Calculated properties

Q: What does Stillinger-Weber (force field) give for Zn$_{2}$HgCdTe$_{4}$ [Cm, No. 8]?
A: The wavenumber of the lowest-lying optical phonon at the Brillouin zone centre (negative if imaginary) is 47.72 cm^-1.

Task: estimate the PET-OMat-S (machine-learned potential) result for Pd substituting for Ni in Ni$_{2}$Ir$_{3}$La [P6/mmm, No. 191] (substituted fraction x = 1/12).
Answer: substitution energy 0.2 eV

Task: estimate the PBEsol result for the (100) facet of AuCuRb$_{2}$Cl$_{2}$Br$_{4}$ [I4/mmm, No. 139] (7.4 Å thick film).
Answer: conduction band minimum below the vacuum level 5.1 eV

Task: estimate the HSE06 result for the (11$\bar{2}$0) facet of Pb$_{2}$MgS$_{2}$Se [P3m1, No. 156] (8.1 Å thick film).
Answer: theoretical E$_{gap}$ 2.4 eV

Q: What does PBEsol give for the (11$\bar{2}$0) facet of Al$_{2}$GaNi$_{4}$Y [R$\bar{3}$m, No. 166] (4.0 Å thick film)?
A: The density of states within about 0.2 eV of the Fermi energy is 0.745 states/eV per atom.

Q: What does HSE06 give for a thin (001)-oriented layer of PdV (thickness: approx. 12 Å)?
A: The workfunction is 5.0 eV.

Q: What does rev-vdW-DF2 give for an atomically thin sheet of VInCGe [R3m, No. 160] (3 monolayers)?
A: The density of states within about 0.2 eV of the Fermi energy is 0.388 states/eV per atom.

Task: estimate the MS-PBEl result for Ga substituting for As in Ni$_{2}$CaSiAs [I4mm, No. 107] (substituted fraction x = 1/5) (remark: doubtful: it includes the strain energy of another functional's geometry).
Answer: substitution energy 0.7 eV